{"formula": "Ge3Si3N8", "sg": "Cc", "case": "-1.5% (100) biaxial strain", "xc": "PBEsol", "calculated direct gap Eg,dir [eV]": 3.489}
{"formula": "WKN2F", "sg": "P4/mmm", "xc": "PET-MAD-S 1.6 (machine-learned potential)", "V/N [Å³/atom]": 13}